DFT results

Compound & System & Theory & Remark & Result \\
\hline
a-In–Ga–Zn–O with cation ratio In:Ga:Zn = 3:1:2 & Zn atom (bonded to 4 O; to 5 O without the defect; 2.20 Å from the defect) at an O vacancy (charge +2; the missing O was bonded to 1 In and 3 Zn; nearest metals Zn at 2.2 Å, In at 2.3 Å, Zn at 2.5 Å, Zn at 2.5 Å and Zn at 3.4 Å) & DFT (r2SCAN) & not checked against measurements; a learned potential made the glass; without the cell's charged background, about 0.2 eV higher per unit of positive charge; with the core hole its sign may differ & initial-state Zn 1s core-level shift (CLS) from the mean Zn binding energy in the defect-free film 0.62 eV; initial-state Zn 1s core-level binding energy shift relative to the same atom in the defect-free structure 0.79 eV \\
gaseous FeCl(CO)3⁻ & triplet, anion of: tricarbonylchloroiron & ωB97X-D3(BJ) & - & zero-point energy E$_{ZP}$ 0.668 eV; lowest harmonic wavenumber ν̃_min 59 cm⁻¹; highest ν$_{harm}$ 2087 cm⁻¹ \\
Hf(NEt2)4 adsorbed on bare Cu(111) & associative (non-dissociative) adsorption at 0.67 nm⁻² & r2SCAN+rVV10 & - & E$_{def}$(surface) 0.01 eV; deformation energy of the adsorbate 0.16 eV; interaction energy between the distorted adsorbate and distorted surface -1.79 eV; nonlocal dispersion contribution to the adsorption energy -1.11 eV \\
thermal (plasma-free) ALD of Rh on Rh(111), RhF$_{6}$ + HCOOH chemistry & doses: 10 Pa for 2 s then 100 Pa for 10 s, with 5 s purges & a mean-field microkinetic model on optB88-vdW//rev-vdW-DF2 (worse than guessing on published processes) & this model missed its lab check; saturation is unsure, as dense layers rebuild the surface; the window has gaps; near this end, may be a numerical spike; near this end, the outcome rests on a by-product's vapour pressure, which is very unsure & bottom of the ALD process temperature window, scan of 50–400 °C 175 °C \\
the reaction Al(CH3CH(CH2)CH3)3(g) + Rh(CH2CHCH2)3(g) → RhAl(s) + 3 CH3C(CH2)CH3(g) + 3 CH2CCH2(g) + 3 H2(g) & - & optB88-vdW//rev-vdW-DF2 & this method missed its lab check, putting depositions too far uphill & E$_{elec}$(products) − E$_{elec}$(reactants) 3.65 eV; ΔG at 200 °C with each gas at 1 bar -2.37 eV; ΔG at 300 °C with each gas at 1 bar -3.42 eV; ΔG at 400 °C with each gas at 1 bar -4.47 eV \\
hydroxylated monoclinic ZrO2(-111), with 4.5 bridging OH per nm² & reaction [C6H6N]* + MoCl5 → Cl* + [C6H6N]MoCl4* at a full inhibitor layer of aniline (bound by aniline + OH* → C6H6N* + H2O; 2.3 per nm²), 1.33 nm² cell, gas at 10 Pa & transition-state theory on HSE06-D3(BJ)//r2SCAN+rVV10 & not checked against measurements; from a constrained structure, not a true saddle; in the adsorbed product the ligand only bridges to the surface; the product can fall back, so it assumes a further step that takes 1 s; with estimated vibrations & log10(net TOF / s⁻¹) at 250 °C, without competing reactions -5.7; log10(net TOF / s⁻¹) at 400 °C, without competing reactions -4.6; log10(net TOF / s⁻¹) at 550 °C, without competing reactions -3.8 \\
polar orthorhombic (Pca21) Hf0.5Zr0.5O2 with Gd on 6.25% of the cation sites and compensating vacancies on 1.56% of the O sites & clamped to the polar phase's (111) plane at -3% biaxial strain, in its own lowest orientation, one quasi-random Hf15Zr15Gd2O63 cell & r2SCAN+rVV10 & - & volume per cation 32.90 Å3; average biaxial film stress σ$_{f}$ (compressive negative) -12.2 GPa \\
amorphous InGaZnO$_{4}$ quenched at 3 K/ps & In atom (bonded to 6 O; 2.78 Å from the defect) at an O vacancy (charge +2; the missing O was bonded to 2 In, 1 Ga and 1 Zn; nearest metals In at 2.0 Å, Zn at 2.1 Å, Ga at 2.3 Å, In at 2.8 Å and In at 2.8 Å) & HSE06 on r2SCAN geometries & such values missed their lab check, which had only other elements; a learned potential made the glass; includes a lasting rearrangement of the glass & C_Q(¹¹⁵In) 341 MHz \\